First-principles data

TaCoGa (P-6m2) by r2SCAN -> DOS(E_F) (with SOC) 0.55 per eV per atom
C16H16O2 (P2_1/c) by r2SCAN+rVV10 -> m_e* (2° from [100]) 0.77 mₑ, electron effective mass m_e* along the b direction 18 mₑ, electron mass 2° off the ab-plane normal 40 mₑ
SrIr2In5 (Immm) by r2SCAN -> plasma frequency 4.14 eV, v_F,rms 5.76 ×10⁵ m/s, ρ_0λ product 17.3 ×10⁻¹⁶ Ω m², lowest free-carrier plasma energy 3.77 eV, largest principal plasma frequency 4.74 eV, ρλ product along the best axis 13.7 ×10⁻¹⁶ Ω m²
Ba3La2UAs6 (C2/m) by r2SCAN+rVV10 -> U 5f PDOS per atom integrated over occupied states 2.7, occupied U 5f band centre relative to the VBM -0.60 eV, As 4s PDOS per atom integrated over occupied states 1.6, occupied As 4s band centre relative to the VBM -9.15 eV, As 4p PDOS per atom integrated over occupied states 4.1, occupied As 4p band centre relative to the VBM -1.19 eV
KBa2IO6 (R-3) by HSE06 -> computed bandgap 4.8 eV
KBiSn2Br8 (P2/m) by r2SCAN+rVV10 shifted to the HSE06 gap -> refractive index along the b axis at 589 nm 2.34, refractive index at 589 nm in a direction 38° from the a axis 2.41, 589 nm refractive index for polarization 39° off the c-axis 2.60
CoInSn (F-43m) by r2SCAN -> magnetization M 0.0 μ_B/atom
AgNbO3 (R-3) by r2SCAN shifted to the HSE06 gap -> refractive index perpendicular to the c axis at 589 nm 2.32, refractive index along the c axis at 589 nm 2.21
Mg3In6Sn2 (P1) by r2SCAN -> DOS(E_F) (with SOC) 0.42 per eV per atom
Ti12TaSn3 (Pmmm) by r2SCAN -> mean net atomic charge of Ti from Bader analysis 0.62 e, mean net atomic charge of Ta from Bader analysis -2.08 e, mean net atomic charge of Sn from Bader analysis -1.80 e
NbPd2 (I4/mmm) by r2SCAN -> Fermi-level DOS projected onto Nb 4d orbitals (per eV per Nb atom) 1.11, Fermi-level DOS projected onto Pd 4d orbitals (per eV per Pd atom) 0.16
Nb15In (Pm-3m) by r2SCAN -> G-modulus 35.0 GPa, tensile modulus 98.1 GPa, Poisson ratio 0.40, ρ_calc 8.58 g/cc, bulk modulus 168 GPa, universal anisotropy 0.84
RbCoScS3 (P2_1/m) by r2SCAN -> unsigned quadrupole coupling constant (QCC) of Co 41.4 MHz, highest pure quadrupole resonance frequency of cobalt 8.77 MHz, EFG V_zz (Sc) 1.63 ×10²¹ V/m², asymmetry parameter of the electric field gradient at Sc 0.44, unsigned quadrupole coupling constant (QCC) of Sc 8.67 MHz, highest pure quadrupole resonance frequency of scandium 1.82 MHz
C8H14F2O5 (P-1) by r2SCAN+rVV10 -> hole effective mass at 12° from [1−10] 9.6 mₑ, hole effective mass at 3° from [10−1] 16 mₑ
LiCd2GaS4 (I-42m) by r2SCAN -> bulk elastic modulus 52 GPa
C30H16Cl2CuN4O4 (P-1) by r2SCAN+rVV10 shifted to the HSE06 gap -> refractive index in the long-wavelength limit 1.98, optical dielectric constant 3.91, real part of the complex refractive index at 589 nm 2.14, optical birefringence (λ → ∞) 0.621, optical anisotropy Δn (589 nm) 0.858, direct absorption edge (α = 1 μm⁻¹) 2.66 eV
Sb3O4Cl (P2/c) by r2SCAN -> 46 component of the elastic stiffness tensor in Voigt notation 1.3 GPa
UCl2F2 (C2/m) by r2SCAN+rVV10 -> U 6d PDOS per atom integrated over occupied states 1.3, occupied U 6d band centre relative to the VBM -4.96 eV, U 5f PDOS per atom integrated over occupied states 2.7, occupied U 5f band centre relative to the VBM -1.14 eV, Cl 3p PDOS per atom integrated over occupied states 5.3, occupied Cl 3p band centre relative to the VBM -3.21 eV
Sr2GaTaO6 (C2/m) by r2SCAN -> VB1–VB2 splitting 0.00 eV
CoRuRh2 (Pmmm) by r2SCAN -> Fermi-level DOS projected onto Co 3d orbitals (per eV per Co atom) 1.14, Fermi-level DOS projected onto Ru 4d orbitals (per eV per Ru atom) 1.19, Fermi-level DOS projected onto Rh 4d orbitals (per eV per Rh atom) 0.70
Rb2NaFeO4 (C2) by r2SCAN+U -> energy separation to the next valence band of the same spin 0.82 eV
CaCu3MnRu3O12 (R-3) by r2SCAN+U -> site-projected magnetic moment of Cu 0.57 Bohr magnetons, site-projected magnetic moment of Mn 3.55 Bohr magnetons, site-projected magnetic moment of Ru -1.13 Bohr magnetons
Mg3Rh3Ge (R-3m) by r2SCAN -> mean net atomic charge of Mg from Bader analysis 1.57 e, mean net atomic charge of Rh from Bader analysis -1.54 e, mean net atomic charge of Ge from Bader analysis -0.09 e
Cs2NaTlCl4 (P2/m) by r2SCAN+SOC -> r2SCAN+SOC band gap 3.80 eV